Task: estimate the r²SCAN result for intermetallic RuOs<sub>3</sub> [No. 194].
Answer: formation energy from the elements -0.01 eV per atom

Q: What does r2SCAN+rVV10 give for copper tungsten telluride (Cu<sub>2</sub>WTe<sub>4</sub>) [No. 121]?
A: The incompressibility is 26 GPa.

Q: What does r²SCAN give for zirconium niobium nitride (Zr<sub>6</sub>NbN<sub>8</sub>) [No. 194]?
A: The average volume per atom is 12.4 Å3/atom.

Task: estimate the r²SCAN result for ordered MgW<sub>0.5</sub>Mo<sub>0.5</sub>N<sub>2</sub> [No. 187] (temperature: 300).
Answer: lattice thermal conductivity along [001] at 300 K obtained by solving the BTE with r2SCAN force constants 15.98 W/(m K) and r2SCAN isotope effect P = (κ<sub>pure</sub> − κ<sub>nat</sub>)/κ<sub>nat</sub> on the lattice thermal conductivity at 300 K 18.7 %

Q: What does r2SCAN+rVV10 give for Cu<sub>2</sub>CdGeTe<sub>3</sub>S [No. 8]?
A: The density ρ is 5.85 g/cm³, the energy above the lowest-energy combination of other phases is 34 meV atom⁻¹ and the E<sub>coh</sub> is 3.29 eV per atom.

Q: What does r²SCAN give for intermetallic YZrFe<sub>4</sub> [No. 216]?
A: The incompressibility is 118 GPa.

Q: What does r2SCAN+rVV10 give for Si3O6At [C2/m]?
A: The density ρ is 3.89 g/cm³ and the energy above the lowest-energy combination of other phases is 40 meV atom⁻¹.

Task: estimate the r²SCAN result for yttrium copper sulfide (YCuS<sub>2</sub>) [No. 156].
Answer: density ρ 4.44 g/cm³, energy above the lowest-energy combination of other phases 5 meV atom⁻¹ and E<sub>coh</sub> 5.08 eV per atom